Simulation summary

Within r2SCAN+rVV10, Li-site K at the (11-20) 180° domain boundary in R3c LiNbO3 (the Y wall, charge 0, defect at (0.25, 0.25, 0.25) of the non-polar parent's rhombohedral cell, one defect per 82 Å² of wall) (remark: not checked against measurements) is found to have an activation energy for the domain wall to step through the defect (easier direction) of 0.077 eV, a domain-wall step barrier through the defect, harder direction of 0.161 eV, a largest overall uphill energy for the domain wall to get past the defect, easier of the two directions of 0.340 eV, a largest overall uphill energy for the domain wall to get past the defect, harder of the two directions of 0.340 eV and an energy barrier for moving the defect-free domain wall over the same wall area of 0.212 eV. an isolated neutral Cl–V atom pair (lowest electronic state found, the interaction energy over the bare nuclei's repulsion) was studied in scalar-relativistic r2SCAN (remark: not checked against measurements), where its Coulomb screening function at an internuclear distance of 0.2 Å equals 0.269, its Coulomb screening function at an internuclear distance of 0.25 Å equals 0.216, its Coulomb screening function at an internuclear distance of 0.3 Å equals 0.170, its Coulomb screening function at an internuclear distance of 0.35 Å equals 0.135, its Coulomb screening function at an internuclear distance of 0.4 Å equals 0.109 and its Coulomb screening function at an internuclear distance of 0.45 Å equals 0.0894. Trimethylaluminium adsorbed on bare Co(0001) (0.84 nm² cell) was studied in r2SCAN+rVV10 (remark: a lower, reacted state exists; the adsorbed molecule has a nearly broken bond), where its μ_cell(after adsorption) − μ_cell(before adsorption), positive for the positive end outward equals 0.32 e Å, its ΔWF upon adsorption equals -0.69 eV, its zero-point correction to the adsorption energy, ΔE_ZPE equals 0.00 eV and its entropy change upon adsorption within the harmonic approximation, T = 250 °C, p = 1 bar equals -185 J/(mol K). Within one-shot HSE06 on r2SCAN+rVV10 orbitals and geometries, a freestanding anatase-phase (I41/amd) TiO2 nanosheet with (101) faces and 4 cation layers (2×1 cell, with 2 × (O added as a peroxide) on each face per 39 Å² cell) (remark: not checked against measurements; these methods wrongly put other TiO2 phases below rutile) is found to have a relative energy (bulk P42/mnm rutile plus free O2 at 0 K taken as zero) of 326.5 meV per cation and an energy of the parent bulk crystal relative to bulk rutile (P42/mnm) of -90.5 meV per cation. inward diffusion of S at the Rh(111) surface (1.8 S atoms/nm², from its most stable site up to 2.15 Å deep to that 2.15 to 4.3 Å deep) was studied in rev-vdW-DF2 (remark: not checked against measurements; a host atom moved far off its site; rough, as the saddle is mainly a motion of other atoms; the saddle leads to a state with a displaced host atom), where its ΔZPE‡ equals -0.02 eV and its frequency prefactor evaluated at 300 °C equals 6e+12 s⁻¹. Within B3LYP-D4/C-PCM, the intermediate in the aqueous cleavage of the Ge-N bond of Ge(OH)3-NH2 (a cluster model of the oxidised surface of a nitride of Ge) by H3PO4 (3 further explicit waters, etchant at 1 mol/L, associative path; at this point: adduct) is found to have a Ge–N distance to the leaving group of 2.048 Å. atomic F adsorbed on α-cristobalite SiO2(101) with 4.9 Cl per nm² (coverage 0.61 per nm², reacted: on 1 Si, Cl came loose from the slab, and in the surface 1 Si-Cl bond opened) was studied in HSE06-D3//r2SCAN+rVV10 (remark: not checked against measurements; other products may be lower), where its reaction energy for chemisorption from the gas, with reaction at the surface (negative = exothermic) equals -2.12 eV. Within DFT-r2SCAN, Ta (Im-3m) (under a constant hydrostatic pressure of 4 GPa, in tension along [111], other stresses relaxed, stress and strain counted from the hydrostatic state) (remark: the structure may change to another form before the highest stress; past the first instability in r2SCAN) is found to have a transverse strain along [1-10] at 22.5% tensile strain of -6.2 %, a transverse strain along [1-10] at 25% tensile strain of -6.7 %, a transverse strain along [1-10] at 27.5% tensile strain of -7.1 %, a transverse strain along [1-10] at 30% tensile strain of -7.5 %, a transverse strain along [1-10] at 32.5% tensile strain of -8.0 % and a transverse strain along [1-10] at 35% tensile strain of -8.4 %. gaseous Si(CH2SiMe3)(OMe)3 (name: trimethoxy(trimethylsilylmethyl)silane) was studied in binary-encounter-Bethe (BEB) theory on Hartree-Fock orbitals with an ωB97M-V threshold (remark: not checked against measurements), where its total electron impact ionisation cross-section at 70 eV equals 29.0 Å², its total electron impact ionisation cross-section at 100 eV equals 28.6 Å², its total electron impact ionisation cross-section at 200 eV equals 23.1 Å², its total electron impact ionisation cross-section at 500 eV equals 13.7 Å² and its total electron impact ionisation cross-section at 1000 eV equals 8.32 Å². A surface O atom (bonded to H and Al, and to Al of the adsorbate; donating 2 H bonds to O; 0.2 Å above the adsorbate-free surface's top heavy atom) beside the adsorbed product of the step O-H* + O-AlMe2* → (O)2AlMe* + CH4 (earlier: AlMe3 monomer binds at O-H and loses Me as CH4) on hydroxylated α-Al2O3(0001), with 15.3 bridging OH per nm² (coverage 0.73 per nm²) was studied in r2SCAN+rVV10 (remark: the product may have lower forms), where its bond distance R(O–H) equals 0.98 Å, its bond distance R(O–Al) equals 1.87 Å, its surface–adsorbate O–Al bond length equals 1.87 Å and its shortest donated H-bond distance d(H···O) equals 2.06 Å. Within ωB97X-D3(BJ), gaseous SiHCl2I⁺ (doublet, cation of: dichloroiodosilane) is found to have a q_Hirshfeld(Si) of 0.41 e, a q_Hirshfeld(H) of 0.00 e, a Hirshfeld charge on each Cl atom of 0.03 e, a q_Hirshfeld(I) of 0.53 e, a spin population (Hirshfeld) of the silicon atom of 0.01 and a spin population (Hirshfeld) of the hydrogen atom of 0.00. O-doped Σ11 (113)[1-10] symmetric tilt grain boundary in bcc Mo (one solute atom per 0.99 nm²) was studied in RPBE (remark: only its sign in r2SCAN was checked against measurements), where its Rice-Wang change in work of separation per solute atom, solute left in its as-cleaved position (negative if embrittling) equals -1.63 eV. Within HSE06 on r2SCAN geometries, an O atom (bonded to 2 In and 1 Zn; 3.43 Å from the defect) at interstitial H (charge -1; as a hydroxyl; nearest metals In at 2.6 Å, In at 2.8 Å, Zn at 2.8 Å, In at 2.9 Å and Zn at 3.0 Å) in amorphous mixed oxide of indium, gallium and zinc in the atomic proportions 4:2:3 (remark: such values missed their lab check; a learned potential made the glass; it may ionize in a larger cell; metals trap two of the electrons, and in HSE06 such forms are almost never as stable as charge +1) is found to have a ¹⁷O QCC (C_Q) of 5.12 MHz. the ALD surface step NH3* + F* → NH2* + HF* on the Ni-terminated δ-Ni2Si(100) slab (b < a < c convention) was studied in harmonic transition-state theory on RPBE//rev-vdW-DF2, where its log10 of the forward rate constant in s⁻¹ at 200 °C, per site at unit coverages equals 0.4, its log10 of the forward rate constant in s⁻¹ at 300 °C, per site at unit coverages equals 2.5, its log10 of the forward rate constant in s⁻¹ at 400 °C, per site at unit coverages equals 4.1 and its log10 k_b (s⁻¹ per site, unit coverages) at 300 °C equals 11.3. Within ωB97M-V//ωB97X-D3(BJ), gaseous NF (name: nitrogen monofluoride) is found to have a N 2p contribution to the hole orbital after ionisation without geometry relaxation of 78 %, a F 2p contribution to the hole orbital after ionisation without geometry relaxation of 21 % and a r_rms of the orbital vacated on vertical ionisation of 1.0 Å. Within DFT-HSE06, a V_O–2F complex near the a-Al2O3/bixbyite In2O3(001) interface (2.4 Å into the bixbyite In2O3 from interface 1) (remark: one site in one model; not checked against measurements) is found to have a binding energy (positive if bound) relative to 2 separate atoms of interstitial F 7.2 Å into the bixbyite In2O3 (Fermi level at the VBM of bixbyite In2O3) of -1.79 eV, a binding energy (positive if bound) relative to 2 separate atoms of interstitial F 7.2 Å into the bixbyite In2O3 (Fermi level at mid-gap of bixbyite In2O3) of 3.41 eV and a binding energy (positive if bound) relative to 2 separate atoms of interstitial F 7.2 Å into the bixbyite In2O3 (Fermi level at the CBM of bixbyite In2O3) of 3.94 eV. Within scalar-relativistic r2SCAN, an isolated pair of neutral He and Cu atoms (lowest electronic state found, classical scattering by the repulsive part of the potential, He striking Cu at rest, by laboratory energy) (remark: not checked against measurements) is found to have an elastic stopping cross section at 106 eV of 13.6 eV Å², an elastic stopping cross section at 319 eV of 19.9 eV Å², an elastic stopping cross section at 1063 eV of 26.6 eV Å² and an elastic stopping cross section at 3189 eV of 28.8 eV Å². Within r2SCAN+rVV10, a free-standing graphene sheet with a six-atom vacancy (one ring), O substituted at its 6 edge sites and one H2 molecule on top (at the transition state for passing through) is found to have a guest-induced pore widening (mean lateral shift of the nearest atoms away from the guest) of 0.00 Å, a maximum displacement magnitude u_max among sheet atoms of 0.00 Å, a sheet distortion energy ΔE_dist of 0.00 eV and a net spin moment of 0.00 Bohr magnetons. Within DFT-HSE06, wurtzite Al0.83Sc0.17N with Ga on 16.7% of the cation sites (stress-free, one quasi-random Al32Sc8Ga8N48 cell) (remark: this method missed its lab check) is found to have a calculated band-gap energy (counting any defect levels) of 4.90 eV. An O atom (of a hydroxyl; neighbours Zn at 2.04 Å (which has 5 O), Zn at 2.05 Å (4 O), In at 2.14 Å (5 O); H at 0.991 Å; 0.99 Å from the defect) at interstitial H (charge +1; as a hydroxyl; nearest metals In at 2.5 Å, Zn at 2.5 Å, Zn at 2.5 Å, Zn at 2.7 Å and In at 2.8 Å) in amorphous mixed oxide of indium, gallium and zinc in the atomic proportions 1:1:4 (1 eV broadening, energy scale calibrated to ZnO's measured peak) was studied in r2SCAN with a full core hole (remark: such values missed their lab check; a learned potential made the glass; includes a lasting rearrangement of the glass), where its E_onset (O K-edge, σ = 0.25 Mb) equals 533.80 eV, its centre of gravity of the oxygen K-edge X-ray absorption spectrum over 528–548 eV equals 539.59 eV, its O K-edge XAS peak position (1st of 2 peaks) equals 537.3 eV and its position of the 2nd of 2 oxygen K-edge absorption peaks equals 539.0 eV. Within r2SCAN+rVV10, a free-standing (001) slab of monoclinic (P21/c) ZrO2 with 6 cation layers (with 1 × (O replaced by 2 Cl) on each face per 27 Å² cell) (remark: not checked against measurements) is found to have a specific surface energy (mean of both faces, relative to the crystal and free HCl and H2O at 0 K) of 0.67 J/m2, a relative energy ΔE with the bulk m-phase (P21/c) and isolated HCl and H2O at 0 K as reference states of 185.6 meV per cation, a surface reaction energy for HCl on the bare film, per O swapped for 2 Cl with H2O eliminated (negative if downhill) of -1.945 eV, an abs(E_vac(top face) − E_vac(bottom face)) of 0.00 eV and an IP − IP_bare (each from the bulk valence band edge and averaged over both faces) of 0.78 eV. F* on Cu(111) was studied in RPBE//rev-vdW-DF2 (remark: the same calculation in rev-vdW-DF2 missed its lab check on binding energies), where its harmonic ΔG_ads at 200 °C, 10 Pa equals -2.50 eV, its harmonic ΔG_ads at 300 °C, 10 Pa equals -2.30 eV and its harmonic ΔG_ads at 400 °C, 10 Pa equals -2.09 eV. Mg/Hf co-substituted wurtzite-type AlN with cation fractions x_Mg = 12.5% and x_Hf = 12.5% and the dopants segregated into completely filled [0001] columns (stress-free, Al36Mg6Hf6N48 cell, single domain) was studied in DFT (LDA) (remark: not checked against measurements), where its elastic stiffness constant C11 equals 332 GPa, its elastic stiffness constant C12 equals 150 GPa, its elastic stiffness constant C13 equals 122 GPa, its elastic stiffness constant C33 equals 275 GPa and its elastic stiffness constant C44 equals 105 GPa. Within DFT-r2SCAN, an In atom (bonded to 5 O; 3.67 Å from the defect) at an O vacancy (charge +2; the missing O was bonded to 1 In and 2 Ga; nearest metals In at 2.2 Å, Ga at 2.2 Å, Ga at 2.3 Å, In at 3.4 Å and Zn at 3.4 Å) in amorphous mixed oxide of indium, gallium and zinc in the atomic proportions 2:3:1 (remark: such values missed their lab check, which had only other elements; a learned potential made the glass) is found to have a C_Q(¹¹⁵In) of 164 MHz and an EFG asymmetry parameter η of 0.56. Within DFT-r2SCAN, Ru on Ga's site in CuAu-I ordered InGaAs2 (P-4m2) (an ordered alloy, in its lowest form at each charge) (remark: not checked against measurements) is found to have a lowest eigenvalue of the elastic dipole tensor in charge state 0 (positive for lattice expansion) of -4.0 eV, a median of the three elastic dipole tensor eigenvalues for the defect with charge 0 (positive when the crystal tends to expand) of -3.1 eV and an elastic dipole tensor, max. principal value (q = 0, > 0 for expansion) of 2.3 eV. Mo(i) in monoclinic hafnium dioxide was studied in r2SCAN with HSE06 band edges (remark: a lower state may be missing; a further charge may be stable), where its lower end of the stable charge-state range equals 0.00 e. Within transition-state theory on ωB97M-V//r2SCAN+rVV10, the etch step *Ni + *OH + HBr(g) → *Ni-Br + H2O(g) (HBr turning OH into H2O; once the site has reacted with 1 HBr) on NiO(100) at zero adsorbate coverage (1.38 nm² cell) (remark: not checked against measurements; a barrierless path may exist; no Hubbard U) is found to have a log10 of the rate per empty site in s⁻¹ for gas-phase reactant at 1 Torr crossing the barrier at 25 °C of -2.6, a log10 of the rate per empty site in s⁻¹ for gas-phase reactant at 1 Torr crossing the barrier at 250 °C of -0.3, a log10 of the rate per empty site in s⁻¹ for gas-phase reactant at 1 Torr crossing the barrier at 600 °C of 1.1, a base-10 logarithm of the forward rate constant in s⁻¹ at 25 °C, with the adsorbed state as the initial state of -1.8, a base-10 logarithm of the forward rate constant in s⁻¹ at 250 °C, with the adsorbed state as the initial state of 4.6 and a base-10 logarithm of the forward rate constant in s⁻¹ at 600 °C, with the adsorbed state as the initial state of 8.0. Pt(Si) in NbSi2 (niobium disilicide) (P6222) was studied in DFT-r2SCAN (remark: not checked against measurements), where its formation energy above that of the most favorable Pt site, at the Nb-rich extreme where the formation energy of a native defect falls to zero equals 0.00 eV, its formation energy above that of the most favorable Pt site, at the Si-rich extreme where the formation energy of a native defect falls to zero equals 3.77 eV and its E_f − E_f,min for Pt sites at mid-range chemical potentials equals 0.36 eV. Within rev-vdW-DF2, a single Ir adatom on Si(100)-(2×1), with one NH2 and one H on each dimer, and every NH2 on the same side of the row (including any reaction with the surface) (remark: the same calculation in r2SCAN+rVV10 missed its lab check; an atom lies within the surface; it reacts with the surface, and a lower structure may well be missing) is found to have an atomic binding energy to the surface, referenced to the atom in vacuum (positive if bound) of 6.19 eV. body-centered cubic potassium metal was studied in PBEsol + Boltzmann transport with electron-phonon scattering, where its resistivity due to electron-phonon scattering at 295 K equals 5.97 micro-ohm cm and its phonon-limited electron mean free path at 295 K, calculated as ρλ divided by the phonon-limited resistivity equals 36.5 nm. A free-standing 4 nm thick (110) film of RhAl (Pm-3m) (19 atomic layers) was studied in PBEsol on rescaled r2SCAN geometries, where its density of states at the Fermi level equals 0.252 states/(eV atom). Within r2SCAN+rVV10, one triplet O2 molecule in a-SiN:H ([H] = 20 at.%, cell composition Si44N62H26) (at one cell's bottleneck, in a ring of 7 Si and 7 N atoms, centred 1.92 Å from the nearest atom of the undisturbed glass, closest contact O to H 2.18 Å, at the transition state) (remark: the glass is a bond-switching model; the search can miss sites where the gas takes an electron or reacts; for the intact gas, which may also react with the glass; the gas is partly an ion, which semilocal DFT favours) is found to have a highest harmonic normal-mode frequency of the gas species with the glass network fixed of 1340 cm-1, a 2nd highest harmonic vibrational wavenumber of the guest in the rigid glass of 370 cm-1, a 3rd highest harmonic frequency of the guest (host atoms fixed) of 280 cm-1, a 4th highest guest harmonic frequency in the frozen-host approximation of 210 cm-1 and a 5th highest guest harmonic frequency in the frozen-host approximation of 180 cm-1.